First-principles data

Hf1 O9 Sr3 Ti1 Zr1 (space group Amm2) by MACE-MPA-0 (machine-learned potential) (remark: doubtful: the cell and its end members may not have kept one structure) -> formation energy referenced to the Cmmm phases of Sr3ZrTi2O9 and Sr3ZrHf2O9 -2.023 meV/atom